{"compound": "tetragonal SrScSn", "space_group": "P4/nmm, #129", "method": "r²SCAN+SOC", "remark": "doubtful: it includes the strain energy of another functional's geometry", "heat of formation [eV/atom]": -0.68}
{"compound": "hexagonal PtAg3", "space_group": "P-6m2, #187", "method": "DFT-r2SCAN", "heat of formation [eV/atom]": -0.03}
{"compound": "orthorhombic Ti2NbB4(100) slab", "space_group": "Immm, #71", "system": "7.6 Å thick layer", "method": "HSE12+SOC", "computed band gap E_g [eV]": 0.00}
{"compound": "tetragonal Pt8Au", "space_group": "I4/mmm, #139", "method": "DFT-PBEsol", "density of electronic states g(E) within roughly 0.4 eV on either side of the Fermi level [states/eV per atom]": 1.463}
{"compound": "CrB-type YSi", "space_group": "Cmcm", "system": "Hf substituting for Y, 1 in 16", "method": "DFT (LDA)", "remark": "doubtful: it includes the strain energy of another functional's geometry", "substitution energy [eV]": 0.56}
{"compound": "tetragonal Ti4FeNi(110) slab", "space_group": "P4/mmm, #123", "system": "8.4 Å thick layer", "method": "DFT-r2SCAN", "density of electronic states g(E) within roughly 0.2 eV on either side of the Fermi level [states/eV per atom]": 1.073}
{"compound": "hexagonal TaMo2CN2(11-20) slab", "space_group": "P-6m2, #187", "system": "5.8 Å thick layer", "method": "DFT-HSE06", "vacuum work function [eV]": 4.38}
{"compound": "IrSn2", "space_group": "Fm-3m", "system": "(311) surface, 3.8 Å film", "method": "DFT-r2SCAN", "density of electronic states g(E) within roughly 0.2 eV on either side of the Fermi level [states/eV per atom]": 0.585}
{"compound": "rhombohedral Ag3PO3", "space_group": "R3c, #161", "method": "DFT-r2SCAN", "cell volume per atom [Å³/atom]": 13.6}
{"compound": "α-TiAu", "method": "WC", "density of electronic states g(E) within roughly 0.4 eV on either side of the Fermi level [states/eV per atom]": 0.602}
{"compound": "cubic TiAuZn2(110) slab", "space_group": "F-43m, #216", "system": "4.4 Å thick layer", "method": "r²SCAN+SOC", "remark": "doubtful: it includes the strain energy of another functional's geometry", "surface energy γ [J/m²]": 1.29}
{"compound": "monoclinic PtPd6Au2(100) slab", "space_group": "C2/m, #12", "system": "4.2 Å thick layer", "method": "DFT-HSE06", "remark": "doubtful: it includes the strain energy of another functional's geometry", "surface energy γ [J/m²]": 1.46}
{"compound": "monoclinic Hf2PtS2TeSe3", "space_group": "Cm, #8", "method": "rev-vdW-DF2", "cell volume per atom [Å³/atom]": 23.8}
{"compound": "hexagonal SrAs", "space_group": "P-6m2, #187", "method": "r²SCAN+SOC", "computed HOMO-LUMO gap [eV]": 0.127}
{"compound": "Cu3SbSe4", "space_group": "I-42m", "system": "Hf substituting for Sb, 1 in 4", "method": "DFT-r2SCAN", "length of lattice vector a [angstrom]": 5.652, "c lattice constant [angstrom]": 11.28, "avg. dopant–NN distance (4 neighbors) [angstrom]": 2.536, "ΔV_atom/V_atom [%]": -0.515}
{"compound": "orthorhombic AgCuIn4", "space_group": "Cccm, #66", "system": "neutral vacancy on the indium sublattice (site 1 of 2), pure-element reservoirs, 36-atom supercell", "method": "DFT-r2SCAN", "formation enthalpy [eV]": 0.68}
{"compound": "monoclinic Li12Cu3Se2Br13", "space_group": "Cm, #8", "system": "pair in the far arrangement", "method": "CHGNet 0.3.0 (machine-learned potential)", "pair association energy (negative favors association) [eV]": 1.877}
{"compound": "In4NPAs2", "space_group": "P-42m", "system": "neutral N vacancy, 32-atom cell, from the pure elements", "method": "DFT-HSE06", "remark": "doubtful: it includes the strain energy of another functional's geometry", "formation enthalpy [eV]": 0.95}
{"compound": "Rh2Al5", "space_group": "P63/mmc", "system": "Co substituting for Rh (9-fold site), 1 in 8", "method": "DFT-PBEsol", "density of electronic states g(E) within roughly 0.4 eV on either side of the Fermi level [states/eV per atom]": 0.193}
{"compound": "CaMnCl4", "system": "chromium dopant on a manganese site in a sheet, substitution level 1/6", "method": "HISS", "IP [eV]": 7.91}
{"compound": "zinc-blende GaN", "space_group": "F-43m", "system": "Cr substituting for Ga, 6.25% Cr", "method": "r²SCAN+rVV10", "total spin magnetic moment of the cell [μ_B]": 2.926, "maximum atom-resolved spin moment [μ_B]": 2.404}
{"compound": "monoclinic Sc4SbTeSe2", "space_group": "P2/m, #10", "method": "PET-MAD-S 1.6 (machine-learned potential)", "B_0 [GPa]": 69}
{"compound": "tetragonal TiPdNiAu(100) slab", "space_group": "I-4m2, #119", "system": "9.6 Å thick layer", "method": "MS-B86bl", "vacuum work function [eV]": 4.35}
{"compound": "tetragonal RbK2NbO4(100) slab", "space_group": "I-42m, #121", "system": "8.9 Å thick layer", "method": "DFT-HSE06", "computed minimum direct band gap [eV]": 3.799}
{"compound": "In3P2As", "space_group": "Pmn21", "system": "(100) surface, 10.5 Å film", "method": "rVV10", "remark": "doubtful: it includes the strain energy of another functional's geometry", "surface energy γ [J/m²]": 0.71}
{"compound": "ZnIn2Se4", "space_group": "Cm", "method": "rev-vdW-DF2", "length of lattice vector a [angstrom]": 7.054, "cell length b [angstrom]": 4.073, "c lattice constant [angstrom]": 13.24, "density ρ [g/cm³]": 5.421, "mean NN distance [angstrom]": 2.587, "average bond length from Se to its 3 closest atoms [angstrom]": 2.637, "expt.": "ZnIn2Se4 (defect chalcopyrite, I-4): density = 5.44 g/cm³"}
{"compound": "orthorhombic CsLiI2", "space_group": "Immm, #71", "method": "PET-OMat-S (machine-learned potential)", "B_0 [GPa]": 10}
{"compound": "HfW2O8", "space_group": "P-3m1", "method": "HSE06+D3", "computed band gap E_g [eV]": 5.26}
{"compound": "triclinic RbLiSnBr5Cl", "space_group": "P1, #1", "method": "SCAN", "computed band gap E_g [eV]": 2.50}
{"compound": "trigonal ScIn2N3", "space_group": "P3m1, #156", "method": "DFT-PBEsol", "B_0 [GPa]": 140}
{"compound": "tetragonal Mg3IrAu2(110) slab", "space_group": "P4/mmm, #123", "system": "11.0 Å thick layer", "method": "r²SCAN+SOC", "vacuum work function [eV]": 4.27}
{"compound": "KNa2Au3P2", "space_group": "R-3m", "method": "DFT-PBEsol", "cell volume per atom [Å³/atom]": 22.7}